First-principles data

We ran r2SCAN shifted to the HSE06 gap on orthorhombic BiCd₂O₆As in Cmc2₁ and found that its direct-transition absorption onset at α = 1 × 10⁴ cm⁻¹ is 3.93 eV, its computed optical absorption onset relative to Eg is 0.24 eV, its direct-transition absorption onset at α = 10 × 10⁴ cm⁻¹ is 4.89 eV, its direct contribution to the absorption coefficient at 589 nm is 0.00 per μm and its ideal solar conversion efficiency of a 0.5 micron thick PV cell without phonon-assisted absorption is 0.1 %.